First-principles data

Calculations on the gas-phase reaction TeMe(SMe) → TeMe + SMe with a collision-limit estimate on ωB97M(2)//PBE0-D3(BJ) (remark: not checked against measurements; spin-orbit coupling is treated only roughly) yield a log10 of an upper bound on the high-pressure rate constant in s⁻¹ (200 °C) of -5.9, a log10 of an upper bound on the high-pressure rate constant in s⁻¹ (300 °C) of -1.9 and a log10 of an upper bound on the high-pressure rate constant in s⁻¹ (400 °C) of 1.0.
Calculations on Si-H cleavage by OH⁻(aq) in Si(SiH3)(OH)2-H (cluster model for Si) (1 M etchant, 3 more waters treated explicitly, associative channel) with ωB97M-V/SMD//B3LYP-D4 (remark: this method missed its lab check) yield a gas-phase electronic part of the Gibbs energy barrier at 25 °C of 36.4 kJ/mol, a continuum solvation part of the Gibbs energy barrier at 25 °C of 4.5 kJ/mol, a zero-point part of the Gibbs energy barrier at 25 °C of -1.8 kJ/mol, a thermal enthalpy part of the Gibbs energy barrier at 25 °C of -2.8 kJ/mol and an entropic (-TΔS) part of the Gibbs energy barrier at 25 °C of 5.9 kJ/mol.
With optB88-vdW//rev-vdW-DF2, we obtain for *CH2NCH2 → *CH2NCH + *H on t-WSi2(112) (tetragonal phase, Si-terminated) (remark: the same calculation in rev-vdW-DF2 missed its lab check) an activation barrier from the adsorbed reactant of 1.21 eV.
Calculations on an O atom (bonded to 2 Si at 1.57 to 1.80 Å with an angle of 144°; 3.6 Å from the defect's centre; 3.1 Å into the amorphous SiO2 from the interface) at an O dangling bond (backed by one Si) (charge -1; 4.0 Å into the amorphous SiO2 from the interface) in a stack of SiO2 on Si(001) with HSE06 ΔSCF (remark: atoms' shifts narrowly missed their lab check; one small model of the interface) yield a core-level O 1s binding-energy shift (relative to the same atom without the defect) of -2.49 eV.
Calculations on Pb-doped tetragonal (P42/nmc) ZrO2 with Pb on 3.12% of cation sites and compensating vacancies on 1.56% of O sites (no applied stress, one SQS realization with cell contents Zr31PbO63) with DFT (r2SCAN) (remark: not checked against measurements) yield a mean optical permittivity of 5.12.
Calculations on Ru2Al3 (I4/mmm) with RPBE (remark: not checked against measurements; uses lower magnetic states in which it wasn't relaxed) yield a Schottky defect formation energy per formula unit (defects far apart) of 9.77 eV, an antisite pair formation energy (defects far apart) of 3.54 eV, a Ru Frenkel pair formation energy (defects far apart) of 7.59 eV and a Al Frenkel pair formation energy (defects far apart) of 6.84 eV.
Calculations on the C_i–C_i defect pair in Mo (molybdenum) (Im-3m) (supercell with 108 lattice sites) with DFT (r2SCAN) (remark: not checked against measurements; the interaction reaches far, so further shells and periodic images may matter) yield a binding energy (of the most stable configuration found, positive if they attract) of 0.365 eV.
Calculations on φ-AgIn2 (structure optimized with r2SCAN) with LAK yield a mean Fermi velocity of 13.4 ×10⁵ m/s.
Calculations on the reaction MoCl5 → MoCl5* (between the inhibitors) at a full inhibitor layer of iodoethane (bound by EtI → C2H4* + I* + ½ H2; 2.7 per nm²) on clean W(110) (A = 1.48 nm² per cell) with optB88-vdW//r²SCAN+rVV10 (remark: not checked against measurements; the inhibitors move aside, over an unknown barrier) yield a reaction energy (from the separated reactants to the adsorbed products) of -2.10 eV.
Calculations on a Ga atom (bonded to 4 O; 2.46 Å from the defect) at interstitial H (charge -1; as a hydroxyl; nearest metals Ga at 2.5 Å, Ga at 2.5 Å, In at 2.5 Å, In at 2.6 Å and In at 2.7 Å) in non-crystalline In-Ga oxide of metal composition In:Ga = 3:1 with DFT (r2SCAN) (remark: not checked against measurements; a learned potential made the glass; metals trap two of the electrons, and in HSE06 such forms are almost never as stable as charge +1; without the cell's charged background, about 0.2 eV higher per unit of positive charge; with the core hole its sign may differ) yield an initial-state Ga 1s binding-energy shift (relative to its element's mean in the defect-free film) of 0.16 eV and an initial-state Ga 1s binding-energy shift (relative to the same atom without the defect) of -0.07 eV.
Calculations on the aqueous equilibrium [Sr(H2O)9]²⁺ + SO4²⁻ ⇌ [Sr(SO4)(H2O)7] + 2 H2O (ligand, in any protonation state: sulfate) with PBE0-D3(BJ)/SMD//B3LYP-D4 with 12 explicit outer waters (remark: the same calculation in ωB97M-V/SMD missed its lab check; the method's mean absolute error on like measurements is 2.2 log units) yield a log10 of the binding constant at 25 °C of 2.2.
Calculations on CF4 adsorbate on a clean TiSi2(001) substrate (C54 phase) (0.64 intact molecules per nm²) with rev-vdW-DF2 (remark: the thin slab distorts; the surface is metastable, as it has a lower form) yield a shortest bond from adsorbate F to surface Ti of 2.52 Å.
Calculations on gaseous Sc(OMe)3 with PBE0-D3(BJ) yield a dipole moment of 0.01 D, a HOMO energy of -7.20 eV, a calculated HOMO-LUMO gap of 5.87 eV, a zero-point energy of 324.3 kJ/mol, a standard entropy at 298 K of 473 J/(mol K) and a harmonic wavenumber of the strongest infrared band of 1214 cm-1.
Calculations on MoO2Cl2 adsorbed on a full inhibitor layer of butylphosphonic acid (bound by BuPO3H2 + H* → PC4H10O3* + H2; 5.1 per nm²) on Si(100) (2×1) reconstructed surface with every dimer atom capped by one H (10 Pa gas pressure, 1.18 nm² cell) with transition-state theory on rev-vdW-DF2//r²SCAN+rVV10 (remark: not checked against measurements; with estimated vibrations) yield a log10 of the equilibrium fractional coverage by the intact molecule, ignoring reactions (400 °C) of -10.5.
Calculations on the aqueous conversion of [YCl(OH)(H2O)6]⁺ (dodecahedral, singlet) to [YCl(OH)(H2O)4]⁺ (octahedral, singlet) (equation balanced using liquid H2O) with r²SCAN-D4/SMD//B3LYP-D4 with no outer waters (remark: not checked against measurements) yield a standard Gibbs energy change at 25 °C of 9.1 kJ/mol.
With HSE06 on r²SCAN geometries, we obtain for an In atom (bonded to 5 O at 2.07 to 2.38 Å) in In2O3 (amorphous) (quenched, defect-free, sample ID 4) (remark: such values missed their lab check, which had only other elements; a learned potential made the glass) a quadrupole coupling C_Q of ¹¹⁵In of 283 MHz.